Computed values

At the PBEsol level, In2CuGeO6 (P-6m2) ((0001)-plane biaxial strain: -1.2%) shows a mean atomic volume of 12 A^3/atom.
At the r2SCAN level, a two-dimensional crystal of PtSnS2Se2 (εyy = +2%, other strain components zero, y in-plane and ⊥ shortest lattice vector) (remark: doubtful) shows an E_vac − E_VBM of 5.8 eV.
At the PBE+U level, Fe8Zn3MgO16 (P-4m2) shows a mean atomic volume of 11 A^3/atom.
According to PBE, CuIn (P3m1) has a mean atomic volume of 19 A^3/atom.
At the PBEsol level, PbSi5N8 (F-43m) shows a ρ of 5.840 g/cc, an average nearest-neighbor distance ⟨dNN⟩ of 1.866 angstrom, a lattice parameter a of 8.056 angstrom and an average Pb-site bond length (4 nearest neighbors) of 2.023 angstrom.
According to PBE, anatase TiO2 (I41/amd) has a lowest optical phonon frequency at Γ (imaginary shown as negative) of 119.2 1/cm.
According to AM05, Sn2Au3Pd3 (R-3m) (remark: doubtful: it includes the strain energy of another functional's geometry) has an enthalpy of formation of -0.3 eV/atom.
At the rev-vdW-DF2 level, WMo3Se8 (P-6m2) shows a calculated smallest valence-to-conduction band gap at the same k-point of 1.312 eV.
At the LAK level, Zn3PbSe2Te2 (Cm) ((010)-plane biaxial strain: +2.4%, cell clamped out of plane) shows a calculated band gap Eg of 1.5 eV.
According to GFN1-xTB (tight binding), In2PAs (P-4m2) (+2.25% [001] uniaxial strain) (remark: without LO-TO splitting) has a top zone-centre optical mode of 323 1/cm.
At the MACE-MPA-0 (machine-learned potential) level, Al2GaBN4 (Pmm2) (remark: without LO-TO splitting) shows a top zone-centre optical mode of 954 1/cm.
According to rev-vdW-DF2, MoW2Ge3Si3 (Cm) ((001)-plane biaxial strain: +1.5%) (remark: doubtful) has a density of states N(E) averaged over approximately EF ± 0.2 eV of 0.166 states/eV per atom.
According to PBEsol, Ga6PAs5 (P3m1) ((10-10)-plane biaxial strain: +1.2%) has an electron effective mass of 0.03 m_0.
According to PBE+U, Os2GdAs2 (P4/nmm) has an enthalpy of formation of -0.4 eV/atom.
At the r2SCAN level, Cu2AgSb (F-43m) (at 2 GPa) shows a lattice parameter a of 6.387 angstrom, a ρ of 9.093 g/cc, an average nearest-neighbor distance ⟨dNN⟩ of 2.766 angstrom, a shortest Ag–neighbor distance in the first coordination shell of 2.766 angstrom, a maximum first-shell Ag–neighbour separation r_max of 2.766 angstrom and a change in cell volume of -1.899 %.
At the MACE-MPA-0 (machine-learned potential) level, L12 GaNi3 shows an incompressibility of 167 GPa.
At the r2SCAN level, HfZrSiN (R3m) shows a density of states N(E) averaged over approximately EF ± 0.2 eV of 0.412 states/eV per atom and a mean carrier speed at the Fermi energy of 6.147 10⁵ m/s.
At the r²SCAN+D3(BJ) level, Ga3PAsSb (Imm2) shows a polycrystalline transverse sound velocity of 2.736 km s⁻¹ and a θD from the mean sound velocity of 316.8 K.
At the r²SCAN+rVV10 level, W3VS2Se6 (Pm) (remark: doubtful) shows a density of states N(E) averaged over approximately EF ± 0.4 eV of 0.255 states/eV per atom.
According to PBE, Ti2HfBa3O9 (Cmmm) (uniaxial [100] strain of +2%, laterally clamped) has a strain energy of 4.651 meV atom⁻¹ and a longitudinal stress in uniaxial tension (+) or compression (−) of 5.658 GPa.
At the MACE-MPA-0+D3(BJ) (machine-learned potential) level, AlGa5As6 (Cm) ((001)-plane biaxial strain: +1.5%, cell clamped out of plane) shows a strain energy of 5.723 meV atom⁻¹ and a mean in-plane stress (negative in compression) of 2.569 GPa.
At the PET-OMat-S (machine-learned potential) level, Ru7IrGe2Si6 (Pm) (remark: without LO-TO splitting) shows a top zone-centre optical mode of 406 1/cm.
According to PBEsol, rocksalt NbC (Fm-3m) has a ρ of 7.918 g/cc, an average nearest-neighbor distance ⟨dNN⟩ of 2.224 angstrom, a lattice parameter a of 4.448 angstrom and an average C-site bond length (6 nearest neighbors) of 2.224 angstrom. In experiments on NbC (Fm-3m), the density is 7.82 g/cm³ (cubic, 298 K) and a = 4.47 Å (face centered cubic).
At the r2SCAN level, CuAu-ordered GaAlN2 (P-4m2) (-3% uniaxial strain along [001]) shows a mean atomic volume of 11 A^3/atom.